Simulation summary

We ran r2SCAN meta-GGA on interstitial B at the Σ5 (310)[001] symmetric tilt grain boundary in CsCl-type NiAl (1.29 solute atoms per nm²) (remark: not checked against measurements) and found that its E_seg at the most stable site vs. the same site type in bulk NiAl (negative if bound) is -3.61 eV.